compound; symmetry; case; theory; remark; ionization potential (IP) [eV]
scandium bismuth oxide ScBi3O6; P2_1/c, no. 14; (010) face, 9.2 Å thin film; r2SCAN+rVV10; -; 5.6
La2STe2 (100); Cmc2_1, no. 36; 9.0 Å thin film; HSE06; -; 4.8
InAl2P2As (010); Cm, no. 8; 4.0 Å thin film; HSE06; -; 6.2
MgZn2SSe2 (100); I-4m2, no. 119; 4.0 Å thin film; HSE03; -; 6.6
strontium vanadium zinc fluoride SrVZnF6; P312, no. 149; (11-20) face, 8.1 Å thin film; r2SCAN; -; 3.8
rhodium niobium oxide RhNbO4; -; (001)-oriented film, ~13 Å thick, indexed on the ordered crystal's axes, outermost O replaced by S; PBEsol; -; 5.8
VTeI; P2_1/m, no. 11; isolated sheet, 2-layer stack; HSE06+D3; -; 5.6
Mo2SSe2Te; -; isolated sheet; mBEEF; doubtful; 5.3